Compound; Space group; Case; Theory; Result
W4Mo(010); #69; 8.9 Å film; DFT (PBEsol); "mean nearest-neighbour distance 2.664 Å; film thickness t from the outermost nuclear positions 6.547 Å; closest atom–atom distance 2.654 Å"
TiMoS2Se2; #156; arsenic substituting for selenium (AsSe) (next to 3 Ti), 1 in 8; r2SCAN+D3(BJ); DOS near E_F (about ±0.4 eV) 0.273 states/eV per atom